crystal	symmetry	system	method	remark	result
a-SiO₂ with a surface OH coverage of 4.1 per nm²	-	reaction O-H* + SiMe2(NMe2)2 → O-SiMe2(NMe2)* + HNMe2 (SiMe2(NMe2)2 = bis(dimethylamino)dimethylsilane), cell footprint 1.45 nm²	ωB97M-V//r2SCAN+rVV10	not checked against measurements; one patch of a glass that a learned potential made; the slab has a lower form	reaction energy (from the separated reactants to the adsorbed products) -1.75 eV; reaction energy (from the separated reactants to the separated products) -1.29 eV; desorption energy of the gaseous product 0.45 eV
B at the Σ3 (111)[1-10] symmetric tilt grain boundary in bcc Mo	-	interstitial, 5.82 solute atoms per nm²	r2SCAN + Landauer transport	this method missed its lab check on pure metals' clean boundaries	specific resistance added to the clean boundary's -0.014 fΩ m²; specific resistance 0.770 fΩ m²; mean electron reflection probability 48.3 %; Landauer conductance per area 0.6264 ×10¹⁵ S/m²
first transition state in the aqueous cleavage of the Sn-O bond of Sn(OH)3-OSn(OH)2CH3 (a cluster model of a tin-oxo resist) by H2O2 (keeping its O-O bond)	-	3 further explicit waters, etchant at 1 mol/L, a path on which the metal first binds the new group; at this point: Sn-O forms	ωB97M-V/SMD//B3LYP-D4	-	Sn-O Wiberg bond order (bond to the leaving group) 0.41; intrinsic atomic orbital charge on the central Sn 1.96 e; intrinsic atomic orbital charge on the leaving O -0.85 e; Sn-O Wiberg bond order (forming bond) 0.04
acetylacetone (enol) adsorbed on hydroxylated wurtzite ZnO(10-10), with 3.0 terminal OH, 3.0 bridging OH and 3.0 H2O per nm²	-	coverage 0.75 per nm², reacted: split into C5H7O2 (on Zn) and H (on O), 1 O-H bond opened	RPBE-D3//r2SCAN+rVV10	not checked against measurements; other products may be lower	reactive adsorption energy from the gas (negative if exothermic) -0.45 eV
SiO₂/Si₀.₇₅Ge₀.₂₅(001) strained to Si	-	Si dangling bond (backed by two Si and one Ge, a model of the Pb1 centre) near the interface, at a depth of 1.0 Å in the Si₀.₇₅Ge₀.₂₅ from interface 1	HISS	one site in one model; shallow levels aren't counted	stable charge with the Fermi level at the VBM of Si0.75Ge0.25 0.00 e; stable charge with the Fermi level at the CBM of Si0.75Ge0.25 -1 e
polar Pca2_1 Hf₀.₅Zr₀.₅O₂(001) slab between two CoAl(110) electrodes held at the same potential	-	8 cation planes thick, ordered alloy, CsCl-type CoAl strained to fit the film, abrupt single-domain model, polarization counted from cubic fluorite, polarized from bottom to top, with one O moved from the film's outermost layer into the electrode at the bottom interface, one per 79 Å², neutral cell	LDA on r2SCAN+rVV10 geometries	not checked against measurements; the electrode is strained by up to 6.9%; an unfinished lab check has two electrodes in the wrong order	energy to move that O into the electrode 3.12 eV
pristine Si(100) in the p(2×2) asymmetric-dimer structure	-	band of the antisymmetric N-C stretch of CH3 bonded to N (mixed with the skeletal bend at Si bonded to N and three Si; rock of CH3 bonded to N; one mode per cell) at the reacting site after the step SiMe3(NMe2) → SiMe3* + NMe2*, cell covering 1.2 square nanometres	PBEsol	not checked against measurements; the product may have lower forms; rough, from few k-points	infrared intensity (per cell, summed over both in-plane directions) 190 km/mol
AlAs	-	Ge_{Al}, BTE-RTA, T = 300 K, q = +1, n_def = 1e20 cm⁻³, carrier-phonon scattering not included	r2SCAN + T-matrix and Boltzmann transport	this method missed its lab check on dopants that give free carriers; the defect's scattering is probably a little low	phonon frequency (below which 50% of the heat is carried) 2.1 THz; phonon mean free path (below which 50% of the heat is carried) 250 nm
elementary step SiCl₃N(CH₃)₂* → N(CH₃)₂* + SiCl₃* on Ni-terminated δ-phase Ni₂Si(100) (b < a < c setting)	-	-	rev-vdW-DF2	this method missed its lab check; DFT didn't follow the whole path	activation barrier from the adsorbed reactant 0.87 eV; energy of the transition state relative to the gas-phase reactant -0.57 eV
S on Mo's site in free-standing monolayer MoSSe (Janus 2H)	-	-	r2SCAN+rVV10+SOC	such values missed their lab check	transition level above valence band (+1/0) -0.01 eV; transition level below conduction band (+1/0) 1.61 eV; transition level relative to the vacuum level (+1/0) -5.83 eV; transition level above valence band (0/-1) 1.19 eV; transition level below conduction band (0/-1) 0.41 eV; transition level relative to the vacuum level (0/-1) -4.63 eV
H at an interstitial site in low-density amorphous InGaZnO₄, ρ = 4.75 g cm⁻³	-	averaged across samples, E_F at the CBM, relative to half the H₂ energy	HSE06	a learned potential made the glass; the activation energy is too high, to judge by measurements	lowest formation energy plus long-range migration barrier (charge +1) 0.61 eV
amorphous In-Ga oxide (In:Ga = 2:1)	-	In atom (bonded to 5 O; 3.28 Å from the defect) at an O vacancy (charge +2; the missing O was bonded to 1 In and 2 Ga; nearest metals Ga at 2.1 Å, In at 2.4 Å, Ga at 2.6 Å, In at 3.3 Å and In at 3.3 Å)	r2SCAN	such values missed their lab check, which had only other elements; a learned potential made the glass	quadrupole coupling C_Q of ¹¹⁵In 223 MHz; field-gradient asymmetry η 0.43
amorphous In-Ga-Zn oxide (In:Ga:Zn = 10:1:1)	-	O atom (bonded to 4 In; to 3 In without the defect; 3.52 Å from the defect) at an O vacancy (charge 0; the missing O was bonded to 3 In; nearest metals In at 1.7 Å, In at 2.1 Å, In at 2.1 Å, In at 3.1 Å and In at 3.6 Å)	r2SCAN	such values missed their lab check; a learned potential made the glass	quadrupole coupling C_Q of ¹⁷O 3.23 MHz; field-gradient asymmetry η 0.55
dissociative (e,2e) ionization of gas-phase Ru(OH) to OH⁺ and neutral Ru	-	-	CCSD(T)//ωB97X-D3(BJ)	not checked against measurements; an atom's spin-orbit lowering may be too small	thermochemical threshold energy at 0 K 16.18 eV
Br⁻ + SiI₃⁺ ion-pair channel of gas-phase SiBrI₃ under electron impact	-	-	B2GP-PLYP-D3(BJ)//ωB97X-D3(BJ)	not checked against measurements	thermochemical threshold energy at 0 K 7.46 eV
cubic diamond (C)	-	Al_{C}, charge 0, spin 1/2, about C3v symmetry, nucleus: C with 3 C at 1.49 to 1.50 Å and 1 Al at 1.84 Å, with the most spin	PBEsol on HSE06 geometries	-	isotropic ¹³C hyperfine coupling a 19.8 MHz; axial ¹³C hyperfine coupling b (A∥ = a + 2b) 29.5 MHz; net spin on the atom (in its Voronoi cell) 0.238 electrons
gas-phase reaction SiHCl3 + H2O → SiHCl2(OH) + HCl	-	-	transition-state theory on r2SCAN-D4//PBE0-D3(BJ)	not checked against measurements; the barrier from the reactants' complex may be much higher	log10 of the rate per molecule in s⁻¹ under 100 Pa of the co-reactant (200 °C) -4.4; log10 of the rate per molecule in s⁻¹ under 100 Pa of the co-reactant (300 °C) -3.1; log10 of the rate per molecule in s⁻¹ under 100 Pa of the co-reactant (400 °C) -2.2
V_Ga in the near-interface region of an amorphous HfO₂/amorphous InGa₃Zn₂O₈ heterostructure	-	in the amorphous InGa₃Zn₂O₈, 3.0 Å away from interface 1	r2SCAN	one site in one model; the glass itself may hold the carrier; the defect moves or rebonds away from this site; includes a wider rearrangement of the stack; the same calculation in HSE06 missed its lab check	transition level above valence band of amorphous InGa3Zn2O8 (+2/0) 0.06 eV
orthorhombic ordered Hf₀.₅Zr₀.₅O₂	#65	Y_{Zr}	HSE06	a lower state may be missing; the host's gap may be too narrow; not checked against measurements	transition level above valence band (+1/-1) 0.33 eV; transition level below conduction band (+1/-1) 4.99 eV
amorphous Ga-Zn oxide (Ga:Zn = 5:1)	-	Ga atom (bonded to 5 O; 3.33 Å from the defect) at an O vacancy (charge +2; the missing O was bonded to 1 Ga and 2 Zn; nearest metals Ga at 2.3 Å, Zn at 2.9 Å, Ga at 2.9 Å, Zn at 2.9 Å and Ga at 3.3 Å)	r2SCAN	not checked against measurements; a learned potential made the glass; without the cell's charged background, about 0.2 eV higher per unit of positive charge; with the core hole its sign may differ	initial-state Ga 1s binding-energy shift (relative to its element's mean in the defect-free film) -0.18 eV; initial-state Ga 1s binding-energy shift (relative to the same atom without the defect) 0.02 eV
gas-phase dissociative ionization e⁻ + EtCOMe → CH3CO + C2H5⁺ + 2 e⁻	-	parent molecule: 2-butanone	PBE0-D3(BJ)//ωB97X-D3(BJ)	-	thermochemical threshold energy at 0 K 11.59 eV
polar orthorhombic (Pca21) Hf0.5Zr0.5O2 with Ca on 3.12% of the cation sites and compensating vacancies on 1.56% of the O sites	-	(111) film at -1% biaxial strain, one quasi-random Zr16Hf15CaO63 cell, uniform polarization reversal with the polar and spacer layers swapping roles	r2SCAN+rVV10	-	volume per cation site (at the transition state) 33.53 Å³; calculated band gap (at the transition state) 4.3 eV
amorphous In-Zn oxide (In:Zn = 1:5)	-	Zn atom (with a share of the trapped electrons; neighbours O at 1.97, 1.98 and 2.00 Å; nearest metal In at 2.80 Å; 4.17 Å from the defect) at interstitial H (charge -1; as a hydroxyl; nearest metals Zn at 2.4 Å, Zn at 2.4 Å, Zn at 2.6 Å, Zn at 2.8 Å and Zn at 2.9 Å)	HSE06 ΔSCF on r2SCAN geometries	not checked against measurements; a learned potential made the glass; it may ionize in a larger cell; metals trap two of the electrons, and in HSE06 such forms are almost never as stable as charge +1; includes a lasting rearrangement of the glass; without the cell's charged background, about 0.2 eV higher per unit of positive charge	core-level Zn 2p binding-energy shift (relative to its element's mean in the defect-free film) -0.05 eV
monoclinic (P21/c) HfO₂ with La on 3.12% of cation sites and F on 1.56% of anion sites	-	stress-free, Hf₃₁LaO₆₃F SQS supercell, one configuration	PBEsol	not checked against measurements	shortest edge of the pseudocubic cell 5.122 Å; middle edge of the pseudocubic cell 5.193 Å; longest edge of the pseudocubic cell 5.287 Å
CO adsorbed on W(110)	-	-	detailed balance with unit sticking on r2SCAN+rVV10//rev-vdW-DF2	the same calculation in rev-vdW-DF2 missed its lab check on binding energies	log10 of the desorption rate constant in s⁻¹ (200 °C) -8.1; log10 of the desorption rate constant in s⁻¹ (300 °C) -3.9; log10 of the desorption rate constant in s⁻¹ (400 °C) -1.0
hydroxylated α-Al2O3(0001), with 15.3 bridging OH per nm²	-	band of the O-H stretch of hydrogen-bonded OH bonded to two Al (one mode per cell) at the reacting site before the step O-MoF5* + H2O → O-MoF4(OH)* + HF (earlier: MoF6 binds at O-H and loses F as HF), 1.4 nm² cell	r2SCAN+rVV10	-	mean length of the stretching bonds 0.958 Å; Cartesian force constant between the bond's two atoms (along the bond) 50.4 eV/Å²; hydrogen-bond length from H to F 1.98 Å
stack of α-In2Se3-type In2S3 (fourfold side down), α-In2Se3-type In2S3 (fourfold side down) and α-In2Se3-type In2S3 (fourfold side up) (bottom to top) in AbBcA BcCaB CbAaC stacking	-	bottom-up stacking notation, uppercase anions	rev-vdW-DF2	not checked against measurements; rough, as the gap is nearly or fully closed; a negative gap means that bands overlap	calculated band gap 0.0 eV
ZrO2	P42/nmc	interstitial Ag	r2SCAN with HSE06 band edges	a lower state may be missing; less sure for a partly filled d or f shell; a charge may not be stable; the host's gap may be too narrow	transition level above valence band (+3/+2) 1.50 eV; transition level below conduction band (+3/+2) 4.20 eV; transition level above valence band (+2/+1) 1.52 eV; transition level below conduction band (+2/+1) 4.19 eV
Ga–Os pair (neutral atoms, isolated)	-	lowest state found, φ defined by V(r) = (Z_1Z_2e²/4πε_0r)φ(r)	scalar-relativistic r2SCAN	not checked against measurements	screening function (0.35 Å apart) 0.0843; screening function (0.4 Å apart) 0.0654; screening function (0.45 Å apart) 0.0517; screening function (0.5 Å apart) 0.0413; screening function (0.6 Å apart) 0.0260; screening function (0.7 Å apart) 0.0166
Ru(0001), with a quarter layer of O in hcp hollows (2×2)	-	S atom (in C6H5S; bonded to C, and to 2 Ru of the surface) of reacted PhSH (split into C6H5S (on O and Ru) and H (on Ru)), coverage 0.99 per nm²	PBEsol ΔSCF on r2SCAN+rVV10 geometries	its lab check passed, but had no case like this; other products may be lower	core-level S 2p3/2 binding energy (from the Fermi level, calibrated to one measured line) 162.31 eV
Sn_Ti substitutional defect at the (011) twin boundary in C54-type TiSi₂	-	boundary solute density of one atom per 1.13 nm², a, b and c assigned from shortest to longest axis	r2SCAN	not checked against measurements; the fracture surfaces are metastable	Rice-Wang change in the work of separation per solute atom (negative if embrittling) (solute left where the cleavage finds it) -3.15 eV; change in the work of separation per area (solute left where the cleavage finds it) -0.45 J/m²; free-surface segregation energy from a substitutional site in bulk TiSi2 (negative if bound) (solute left where the cleavage finds it) -4.10 eV
single Mo adatom on one layer of pseudomorphic Rh on Cu(111)	-	-	PBEsol	not checked against measurements; the added element's arrangement is assumed	hopping diffusion barrier in the easiest direction 0.300 eV